DFT results

Co$_8$Au(001) [I4/mmm], 3.5 Å slab by HSE (remark: doubtful: the cells may be in different spin or electronic states, so their differences needn't come from the stated change) → density of states within about 0.2 eV of the Fermi level 0.263 states/eV per atom, spin polarisation near the Fermi level 23.14 %, largest spin moment on one atom 2.160 μB
W$_3$IrPtAl$_3$ [P3] by HSE → volume 15.2 Å³ per atom